Calculated properties

1. HCOOH* dissociation to COOH* and H* on the PhEt-covered Mo(110) surface (1.7 PhEt/nm²), 1.75 nm² cell, PhEt: ethylbenzene: r²SCAN+rVV10//rev-vdW-DF2 (remark: the same calculation in rev-vdW-DF2 missed its lab check on clean surfaces' barriers; the barrier may be too high, as the path starts above the reactants' lowest state; the search may have missed a lower arrangement of the layer; any barrier to entering the layer is left out) apparent activation barrier, referenced to the gas-phase reactant -1.53 eV
2. transfer of one hydrogen atom from a ligand of adsorbed Ru(acac)3 onto the Ru(10-11) surface to leave adsorbed Ru(CH<sub>3</sub>C(O)CHC(CH<sub>2</sub>)O)(acac)2, acac: acetylacetonate: rev-vdW-DF2 (remark: this method missed its lab check; the barrier may be far too high, as the path may not begin at the reactant's lowest pose) apparent activation barrier, referenced to the gas-phase reactant -5.06 eV
3. the reaction Rh(C2H4)2(Cp)* → Rh(C2H4)(Cp)* + C2H4* on Rh(111) precovered with 10.2 O per nm², 1.57 nm² cell: optB88-vdW//rev-vdW-DF2 (remark: the same calculation in rev-vdW-DF2 missed its lab check on clean surfaces' barriers; any barrier to entering the layer is left out) apparent activation barrier, referenced to the gas-phase reactant -1.06 eV
4. reaction [CH3][N]1[SiH]2[N]([CH3])[C]12[CH3]* → cyclo[C(CH3)N(CH3)SiHN(CH3)]* on Ir(111): RPBE//rev-vdW-DF2 (remark: it probably has a faster way to split; further bonds break past the saddle) apparent activation barrier, referenced to the gas-phase reactant -1.66 eV